Calculated properties

r2SCAN+rVV10//rev-vdW-DF2 predicts that the dissociation step *CH₂CH → *CH₂ + *CH on the (321) facet of Mo (remark: not checked against measurements) has an energy change of the surface reaction, each species adsorbed on its own of -0.15 eV.
DFT-r2SCAN predicts that a Zn atom (bonded to 5 O; to 4 O without the defect; 2.43 Å from the defect) at interstitial H (charge -1; as a hydroxyl; nearest metals Zn at 2.4 Å, Zn at 2.4 Å, Zn at 2.6 Å, In at 2.9 Å and In at 3.0 Å) in amorphous In-Ga-Zn oxide (In:Ga:Zn = 2:1:2) (remark: such values missed their lab check; a learned potential made the glass; it may ionize in a larger cell; metals trap two of the electrons, and in HSE06 such forms are almost never as stable as charge +1; includes a lasting rearrangement of the glass; the sign means little, as η is near 1) has a ⁶⁷Zn NQCC (C_Q) of 17.6 MHz and a quadrupole asymmetry parameter η of 0.92.
optB88-vdW//rev-vdW-DF2 predicts that the reaction Ti(N(CH3)2)2(NH3)Cl2* → Ti(N(CH3)2)2Cl2* + NH3* on N/Ti-terminated TiN(100) (remark: the same calculation in rev-vdW-DF2 missed its lab check) has an activation energy from the adsorbed reactant of 1.23 eV.
rev-vdW-DF2 predicts that Co/Si-terminated CoSi(100) with adsorbed SiHI₂ has a q_Bader(ads) of -0.06 e, a ΔWF on adsorption, 1.17 nm² per adsorbate of -0.15 eV and a top harmonic vibrational frequency of the adsorbed species of 1586 cm^-1.
transition-state theory on rev-vdW-DF2//r2SCAN+rVV10 predicts that the reaction Ge2H6(g) → GeH3* + GeH3* (dissociative adsorption) at the two atoms of one dimer (bare Si and bare Si) on otherwise hydrogen-terminated silicon (001)-(2×1) with one carbon atom just below the adsorption site (slab model with a 2.36 nm² lateral cell) (remark: r2SCAN+rVV10 missed its lab check on barriers; a lower path may exist) has a log10 of the number of barrier crossings per second per free site from the gas at 1 Torr, 400 °C of -1.5, a log10 of the number of barrier crossings per second per free site from the gas at 1 Torr, 600 °C of -0.8, a log10 of the number of barrier crossings per second per free site from the gas at 1 Torr, 800 °C of -0.3, a log10 of the number of barrier crossings per second per free site from the gas at 1 Torr, 1000 °C of 0.0, a log k (base 10, s⁻¹) referenced to the adsorbed state, T = 400 °C of 5.8 and a log k (base 10, s⁻¹) referenced to the adsorbed state, T = 600 °C of 7.2.
r2SCAN-D4//PBE0-D3(BJ) gives the gas-phase reaction AlHCl2 → AlCl2 + H (remark: not checked against measurements) a bond dissociation enthalpy at 298 K of 334.4 kJ/mol.
r2SCAN+rVV10 predicts that perovskite SrHfO₃:Y,F (1 Y_Hf + 1 F_O per 8 f.u.) (stress-free P1 structure, lowest-energy arrangement identified) (remark: not checked against measurements) has a theoretical energy gap of 4.56 eV.
PBE0-D3(BJ)//ωB97X-D3(BJ) predicts that the gas-phase dissociative electron attachment e⁻ + ZnMeF → ZnF + CH3⁻ (remark: not checked against measurements) has a thermochemical threshold at 0 K of 3.23 eV.
r2SCAN+rVV10 gives Sc-doped wurtzite GaN with Sc on 37.5% of cation sites (unstressed, one Ga₃₀Sc₁₈N₄₈ SQS, uniform polarity inversion across the flat-layer hexagonal state) (remark: this method missed its lab check; real films switch at far lower fields) an intrinsic E_c from the steepest slope of the path (forward) of 16.0 MV/cm and an intrinsic coercive field from the maximum slope of the switching path, backward of 16.0 MV/cm.
r2SCAN+rVV10 predicts that the reaction Hhfac → hfac* + H* (by O-H scission; Hhfac = hexafluoroacetylacetone (enol)) on a-HfO₂ (6.7 OH/nm²) (1.19 nm² of surface per supercell) (remark: not checked against measurements; one patch of a glass that a learned potential made) has a reaction energy with the products still adsorbed, referenced to the separated reactants of -1.80 eV.
DFT-PBEsol predicts that the Cu_Ti defect in cubic TiC (remark: not checked against measurements) has a one third of the trace of the isotropic elastic dipole tensor, Tr(P)/3 (positive if the defect expands the lattice) of -1.4 eV.
r2SCAN+rVV10 predicts that the reaction Si-Si + HCl → Si-Cl + H-Si of one molecule with one Si-Si bond in Si₄₀C₄₄H₆₀ model of a-SiC:H at 42 at% H (at one 2.4 Å bond picked for a low transition state, with the attacked Si bonded to 3 C and 1 Si, and the leaving Si to 3 C and 1 Si at angles of 96°, 101° and 118° to the bond, before the molecule comes) (remark: the glass is a bond-switching model) has a QTAIM charge of the attacked Si center of 2.12 e and a Bader charge q(Si) of the leaving atom of 2.00 e.
RPBE gives N/Ru(0001) at 0.25 ML coverage (remark: the added element's arrangement is assumed) a vacuum work function of 5.14 eV.
ωB97M-V/SMD//B3LYP-D4 predicts that the first intermediate in the aqueous cleavage of the Si-N bond of Si(NHSiH3)2(NH2)-NH2 (a cluster model of silicon nitride) by acid hydrolysis with H3O⁺ (3 further explicit waters, etchant at 1 mol/L, associative path; at this point: adduct) has a Wiberg bond order between the central Si and the leaving N of 0.79, an IAO charge on the central Si atom of 1.72 e, a net atomic charge of the leaving N from IAO population analysis of -1.00 e and a Wiberg bond index (WBI) for the new Si-O bond of 0.39.
LAK on r2SCAN geometries gives an O atom (bonded to 2 In, 1 Ga and 1 Zn; 2.64 Å from the defect) at an O vacancy holding one H (charge +1; as H on metal; the missing O was bonded to 2 In and 1 Zn; nearest metals In at 1.9 Å, Zn at 2.3 Å, In at 2.6 Å, Ga at 2.9 Å and Ga at 3.3 Å) in amorphous multicomponent oxide with In, Ga and Zn cations in a mole ratio of 3:2:1 (remark: such values missed their lab check; a learned potential made the glass; includes a lasting rearrangement of the glass) a C_Q(¹⁷O) of -3.51 MHz.
optB88-vdW//r2SCAN+rVV10 predicts that the reaction O-[C4H12NSi]* + MoOCl4 → O-MoCl4(O[C4H12NSi])* at a full inhibitor layer of bis(dimethylamino)dimethylsilane (bound by SiMe2(NMe2)2 + H* → SiC4H12N* + C2H7N; 2.1 per nm²), less one molecule per cell, on a-SiO₂ (4.1 OH/nm²) (1.45 nm² of surface per supercell) (remark: not checked against measurements; one patch of a glass that a learned potential made; the reference layer relaxed to a lower form; the slab has a lower form) has a ΔE‡ relative to the separated reactants of 1.36 eV and a reaction energy with the products still adsorbed, referenced to the separated reactants of -0.08 eV.
(RPA+rSE)@PBEsol//r2SCAN+rVV10 predicts that the reaction HBr(g) → HBr(surface, split or whole) on MgO(100) (initially clean) + 2.8 HBr(ads) per nm² (periodic surface cell, 1.41 nm² in area) (remark: not checked against measurements; a rebuilt layer, which a real surface needn't reach) has an average reaction energy from zero to this coverage of -1.28 eV.
PBE0-D3(BJ) predicts that the gas-phase reaction Zn(OtBu)2 + H2S → Zn(OtBu)(SH) + tBuOH has an imaginary frequency of the transition state (absolute value) of 500 cm^-1, a r‡(S···H), breaking of 1.493 Å, a r‡(Zn···O), breaking of 1.868 Å, an O···H separation in the TS structure for the nascent bond of 1.420 Å and a Zn···S separation in the TS structure for the nascent bond of 2.490 Å.
HSE06 on r2SCAN geometries predicts that a Ga atom (neighbours O at 1.83, 1.86, 2.02 and 2.10 Å; nearest metal Ga at 2.97 Å; 3.67 Å from the defect) at an O vacancy (charge +1; the missing O was bonded to 3 Ga; nearest metals Ga at 1.8 Å, Ga at 1.8 Å, Ga at 2.0 Å, Ga at 3.3 Å and Ga at 3.5 Å) in amorphous In-Ga-O with In:Ga = 1:5 (remark: not checked against measurements; a learned potential made the glass; this method's Ga and In couplings were 30 to 70% too small in two measured radicals; the isotropic part lacks core polarization; this form is never the stable one in HSE06) has a ⁶⁹Ga Fermi-contact hyperfine constant of 171 MHz, a ⁶⁹Ga principal HFCC (smallest in magnitude) of 166 MHz, an intermediate-magnitude ⁶⁹Ga A-tensor principal component of 166 MHz and a ⁶⁹Ga hyperfine coupling A_zz (largest-magnitude principal value) of 181 MHz.
r2SCAN on HSE06 geometries predicts that Fe on Si's site in β-Si3N4 in P63/m (charge +1, spin 5/2, about Cs symmetry, nucleus: Si with 4 N at 1.72 to 1.76 Å, 3.17 Å from the atom with the most spin) (remark: a state with opposed spins is lower; not HSE06's ground state; the isotropic part lacks core polarization) has an isotropic part of the ²⁹Si hyperfine tensor of 4.24 MHz and a silicon-29 dipolar hyperfine coupling constant (A∥ − A_iso)/2 of -0.38 MHz.
DFT-HSE06 predicts that H at an interstitial site in amorphous In-Ga-Zn oxide (In:Ga:Zn = 3:1:2 at. ratio) (remark: a learned potential made the glass; probably too shallow; leaves out levels buried in the valence band) has a site-to-site spread (SD) of the occupied H Kohn-Sham eigenvalue, charge state -1 of 0.20 eV.
r2SCAN-D4/SMD//B3LYP-D4 predicts that the breaking of the Ge-Ge bond by HF in aqueous solution (SiGe modeled as the cluster Ge(SiH₃)₂(OH)-GeH₃) (1 M etchant, +3 explicit H2O, direct reaction, no adduct formed) (remark: this method missed its lab check; the change with temperature is unreliable; ωB97M-V's barriers for Ge and SiGe are far above those from measured etch rates) has a log10 of the Eyring rate constant per bond (s⁻¹) at 80 °C and 1 M etchant of -8.1.
scalar-relativistic CCSD(T) predicts that an isolated pair of neutral Be and Ag atoms (lowest electronic state found, relative to the separate atoms) (remark: not checked against measurements) has an interaction energy ΔE_int at 1.5 Å of 2.761 eV, an interaction energy ΔE_int at 1.6 Å of 1.333 eV, an interaction energy ΔE_int at 1.8 Å of -0.236 eV and an interaction energy ΔE_int at 2 Å of -0.836 eV.
transition-state theory on r2SCAN+rVV10 predicts that the reaction SiMe2(C2H4CF3)(NMe2) → SiMe2(C2H4CF3)* + NMe2* (SiMe2(C2H4CF3)(NMe2) = (dimethylamino)dimethyl(3,3,3-trifluoropropyl)silane) on a-Al₂O₃ (7.2 OH/nm²) (A = 1.11 nm², P = 10 Pa) (remark: this method missed its lab check on sticking probabilities; crowded by its periodic images; one patch of a glass that a learned potential made; other bonds change too; the product can fall back, so it assumes a further step that takes 1 s; the slab has a lower form; with estimated vibrations) has a log10 of net reaction events per site per second at 150 °C, disregarding competing reactions of -19.9, a log10 of net reaction events per site per second at 250 °C, disregarding competing reactions of -19.6, a log10 of net reaction events per site per second at 350 °C, disregarding competing reactions of -19.5 and a log10 of net reaction events per site per second at 450 °C, disregarding competing reactions of -19.4.
transition-state theory on RPBE with r2SCAN+rVV10's prefactor predicts that an isolated Cu adatom on Cu(111) with in-surface Pb at a concentration of 1/4 ML (remark: not checked against measurements; the added element's arrangement is assumed; the prefactor is assumed, and may be tenfold off) has an exchange rate per path with a surface atom at 25 °C of 0.28 s⁻¹, an exchange rate per path with a surface atom at 100 °C of 110 s⁻¹, an exchange rate per path with a surface atom at 250 °C of 100000 s⁻¹ and an exchange rate per path with a surface atom at 400 °C of 4.6e+06 s⁻¹.
rev-vdW-DF2 predicts that the SiH₃F* → SiH₃* + F* step on ruthenium/silicon-terminated CsCl-type RuSi(110) (remark: this method missed its lab check; it probably has a faster way to split) has an activation energy from the adsorbed reactant of 1.03 eV and an apparent activation barrier, referenced to the gas-phase reactant of -0.64 eV.
transition-state theory on optB88-vdW//r2SCAN+rVV10 gives the reaction Ge2H6 → GeH2* + H* + GeH3* (in which further bonds part too) on clean p(2×2)-reconstructed Si₀.₅Ge₀.₅(100) surface with asymmetric dimers (A = 1.22 nm², P = 10 Pa) (remark: r2SCAN+rVV10 missed its lab check on sticking probabilities; a lower path may exist; one random arrangement of the alloy; other bonds change too; with estimated vibrations) a log10 of net reaction events per site per second at 150 °C, disregarding competing reactions of -1.1, a log10 of net reaction events per site per second at 250 °C, disregarding competing reactions of -1.0, a log10 of net reaction events per site per second at 350 °C, disregarding competing reactions of -0.9 and a log10 of net reaction events per site per second at 450 °C, disregarding competing reactions of -0.8.
r2SCAN+rVV10 predicts that (Ca, Ti)-codoped w-AlN with Ca on 16.7% and Ti on 16.7% of cation sites ((0001) growth plane, +2% biaxial strain, disorder represented by a single quasi-random Al₃₂Ca₈Ti₈N₄₈ supercell) (remark: not checked against measurements) has a longitudinal wave velocity along the c axis at constant electric displacement of 8.55 km/s.
r2SCAN+rVV10 gives layered perovskite Sr₃Ti₂O₇ (Ruddlesden-Popper) with 2 K in place of Sr and 2 Ta in place of Ti for every 2 formula units (stress-free C2 structure, lowest-energy arrangement identified) (remark: not checked against measurements) a fraction of O character at the top of the valence band of 0.98, a Ti contribution to the conduction band minimum of 0.66 and a Ta contribution to the conduction band minimum of 0.30.
ωB97X-D3(BJ) predicts that the silylation channel of the gas-phase MoO₂Cl₂ + SiH₄ reaction leading to MoO₂(SiH₃)Cl + HCl has a length of the newly formed H–Cl bond in the second product of 1.28 Å and a H-Cl Mayer BO (bond formed, product 2) of 0.99.
ωB97M-V//ωB97X-D3(BJ) gives the reaction C(OH)⁺(g) → C⁺(g) + OH(g) (remark: not checked against measurements) a dissociation energy at 0 K of 8.98 eV.
r2SCAN on r2SCAN+rVV10 geometries predicts that the reaction Hf-N + NH3 → Hf-NH2 + H-N of one molecule with one Hf-N bond in Hf₂Si₂O₅N₂ glass (at one 2.01 Å bond picked for a low transition state and for a low product, with the attacked Hf bonded to 4 O and 2 N, and the leaving N to 2 Si and 1 Hf at angles of 121° and 138° to the bond) (remark: not checked against measurements; a learned potential made the glass; other bonds change too; the search is unsure in glasses with a metal) has a relative energy ΔE of the reactant complex (free gas + empty glass = 0) of -1.14 eV.